Ir3La deposited on a-ZrO2 by r2SCAN meta-GGA (remark: a learned potential made the glass) -> separated-electrode WF 2.680 eV, W_sep (unrelaxed) 3.032 J/m2
I41/amd Mo2N(001) on P63/mmc Zr(0001) by r2SCAN+rVV10 -> work of separation 4.16 J/m2, minimum atom–atom distance between film and substrate 2.09 Å, ΔΦ (Mo2N relative to Zr) -0.72 eV
R-3m SrCeN2(10-14)/Pnma Sr3GeO(010) interface by r2SCAN+rVV10 -> minimum atom–atom distance between film and substrate 2.33 Å, interface dipole barrier -0.24 eV
P-3m1 Ge2Sb2Te5(0001)/Pna2_1 ZnSiN2(010) interface by r2SCAN+rVV10 -> work of separation 0.45 J/m2, minimum atom–atom distance between film and substrate 2.80 Å, interface dipole barrier -0.79 eV